Calculated properties

[revTPSS] rock-salt LiCl (No. 225), (1 1 0) face, 14.3 Å film: ionization potential = 6.79 eV